At the r²SCAN level, a self-trapped hole (STH) in monoclinic Ge(SeO3)2 in #14 shows an energy gain upon self-trapping of 0.59 eV, a level energy relative to the VBM (E − E_VBM) of 1.62 eV, a structural distortion energy ΔE_dist of 1.03 eV and a barrier height for site-to-site hopping of 0.20 eV.